Calculated properties

Ga_Co in cubic CoMn₇ in Fm-3m (substituted fraction x = 1/4) was studied in mBEEF (remark: doubtful), where its density of states N(E) averaged over approximately EF ± 0.4 eV equals 0.633 states/eV per atom, its DOS spin polarization near EF equals -27.64 %, its net magnetic moment of the simulation cell (spin only) equals 9.024 Bohr magnetons and its highest spin moment of any atom equals 2.630 Bohr magnetons.
Neutral V_Sn (next to 3 Si and 1 Sn) in monoclinic ordered Si₀.₅Sn₀.₅ in P2/m (supercell of 24 atoms) was studied in r2SCAN, where its density of states N(E) averaged over approximately EF ± 0.4 eV equals 0.232 states/eV per atom.
Within HSE06, orthorhombic TaHf₃N₄ in Pmm2 is found to have a density of states N(E) averaged over approximately EF ± 0.4 eV of 0.268 states/eV per atom.
Within r2SCAN+rVV10, Pt substituting for Pd (next to 2 Cu, 2 In and 8 Pd) in Pd6CuIn in P4/mmm (1 in 24) is found to have a density of states N(E) averaged over approximately EF ± 0.4 eV of 0.815 states/eV per atom.
Bi_Sn (6-fold site) in hexagonal Sn₆V₆Y in P6/mmm (substituted fraction x = 1/18) was studied in LDA, where its density of states N(E) averaged over approximately EF ± 0.4 eV equals 0.692 states/eV per atom.
Within MS1, Cd substituting for Ag (site 4 of 5) in Ag5Al3 in R3m (1 in 20) (remark: doubtful) is found to have a density of states N(E) averaged over approximately EF ± 0.4 eV of 0.269 states/eV per atom.
Neutral V_Ru in rhombohedral Ru₃WGe₄ in R3 (supercell of 32 atoms) was studied in PBEsol, where its density of states N(E) averaged over approximately EF ± 0.4 eV equals 0.599 states/eV per atom.
Within r2SCAN, O_C in tetragonal Ti₂C in I4₁/amd (substituted fraction x = 1/8) is found to have a density of states N(E) averaged over approximately EF ± 0.4 eV of 0.587 states/eV per atom.
tetragonal ZnAg₃La₄ in P4/mmm was studied in optB88-vdW, where its density of states N(E) averaged over approximately EF ± 0.4 eV equals 1.089 states/eV per atom.
Within PBEsol, trigonal Mo₇CuN₈ in P3m1 (short dopant–dopant distance) is found to have a density of states N(E) averaged over approximately EF ± 0.4 eV of 0.393 states/eV per atom and a pair binding energy (negative = bound) of -0.293 eV.
Within PBEsol, D022 Al₃Nb in I4/mmm is found to have a density of states N(E) averaged over approximately EF ± 0.4 eV of 0.179 states/eV per atom.
Neutral Oᵢ in rhombohedral NbSc₆O₁₂ in R-3 (supercell of 38 atoms) was studied in PBEsol, where its density of states N(E) averaged over approximately EF ± 0.4 eV equals 0.445 states/eV per atom.